{"compound": "reduced-density amorphous InGaZnO4 (ρ = 4.75 g cm⁻³)", "system": "O atom (bonded to 1 In and 2 Ga; 2.64 Å from the defect) at interstitial H (charge -1; as H on metal; nearest metals Ga at 1.5 Å, In at 3.0 Å, Ga at 3.2 Å, Ga at 3.4 Å and Ga at 3.5 Å)", "method": "r2SCAN", "remark": "not checked against measurements; a learned potential made the glass; usually not the lowest form at this charge; without the cell's charged background, about 0.2 eV higher per unit of positive charge; with the core hole its sign may differ", "initial-state O 1s core-level binding energy shift relative to the O average in the defect-free film [eV]": -0.13, "defect-induced initial-state shift in the O 1s binding energy of the same atom [eV]": -0.08}